DFT results

| compound | system | theory | remark | result |
|---|---|---|---|---|
| H-passivated Si(100)-2×1 (one H on every dimer atom) after H-to-Br exchange at an areal density of 0.8 nm⁻² | recoil ejection of SiBr from the surface, 1.18 nm² cell, 0 K, initial velocity along the outward normal given to the whole SiBr unit, which is anchored by 3 Si-Si bonds and whose Si sits 2.08 Å below the top atom | HSE06 on r2SCAN geometries | the same calculation in r2SCAN missed its lab check on differences between elements' cohesive energies | frozen-atom removal energy (to take neutral SiBr far away with every atom frozen) 6.48 eV |
| monolayer MoS2 containing Cl_S substitutional defects at 8.6 nm⁻² | recoil ejection of MoCl from the surface, kick along the outward surface normal applied to MoCl as a unit, bridging ligands included, 3 Mo-S, 2 Mo-Cl and 2 Cl-Mo surface bonds, Mo 1.97 Å beneath the topmost atom, 1.40 nm² supercell, T = 0 K | r2SCAN | not checked against measurements | frozen-atom removal energy (to take neutral MoCl far away with every atom frozen) 8.96 eV |
| amorphous HfO2 with 6.7 OH per 100 Å², then with 6.7 OH per 100 Å² replaced by Br | recoil ejection of HfBr2 from the surface, Hf at z_top − 2.07 Å (z_top = highest atom), HfBr2 kicked as one unit along the outward normal, bonded to the surface via 2 Hf-O and 1 Hf-Br, A = 1.19 nm², T = 0 K | PBEsol on r2SCAN geometries | not checked against measurements; a learned potential made the glass | frozen-atom removal energy (to take neutral HfBr2 far away with every atom frozen) 11.66 eV |
| amorphous SiO2 bearing OH, in a rearranged configuration | recoil ejection of Si(OH) from the surface, entire Si(OH) fragment knocked perpendicularly away from the surface, initially held by 3 Si–O bonds with its Si atom 1.69 Å lower than the highest atom, lateral cell area 1.45 nm², 0 K | RPBE on r2SCAN geometries | not checked against measurements; a learned potential made the glass | frozen-atom removal energy (to take neutral Si(OH) far away with every atom frozen) 14.26 eV |
| initially bare β-Si3N4(10-10), then modified (added HF: 0.8 per nm²) | recoil ejection of NH from the surface, entire NH fragment knocked perpendicularly away from the surface, initially held by 2 N–Si bonds with its N atom 2.06 Å lower than the highest atom, lateral cell area 1.32 nm², 0 K | r2SCAN+rVV10 on r2SCAN geometries | not checked against measurements | frozen-atom removal energy (to take neutral NH far away with every atom frozen) 7.14 eV |
| initially bare Mo(100), then modified (added Cl: 2.5 per nm²) | recoil ejection of Cl from the surface, kick along the outward normal to the Cl atom, which has 2 Cl-Mo bonds to the surface and is outermost, 0.79 nm² cell at 0 K | PBEsol on r2SCAN geometries | the same calculation in r2SCAN missed its lab check on differences between elements' cohesive energies | frozen-atom removal energy (to take neutral Cl far away with every atom frozen) 4.90 eV |
| initially bare Al(110), then modified (added Cl: 1.1 per nm²) | recoil ejection of Cl from the surface, kick along the outward normal to the Cl atom, which has 1 Cl-Al bond to the surface and is outermost, 0.90 nm² cell at 0 K | r2SCAN+rVV10 on r2SCAN geometries | the same calculation in r2SCAN missed its lab check on differences between elements' cohesive energies | frozen-atom removal energy (to take neutral Cl far away with every atom frozen) 3.91 eV |